First-principles data

Q: What does HSE06 give for RaBi$_{2}$O$_{6}$ in P$\bar{3}$1m?
A: The computed band gap is 2.6 eV.